r2SCAN+rVV10 predicts that the removal of one surface atom as Co(g) on initially unpassivated cobalt (0001) surface with chlorine adsorbed to an areal density of 9.5 atoms/nm² (0.63 nm² cell) (remark: not checked against measurements; an upper bound) has an energy of removal at the most favourable site found, using surface ligands where any are needed of 5.39 eV.